{"compound": "Ba2GeS3", "space_group": "C2/c", "method": "SevenNet-l3i5 (machine-learned potential)", "remark": "without LO-TO splitting", "highest phonon wavenumber at q = 0 (without LO–TO splitting) [1/cm]": 266}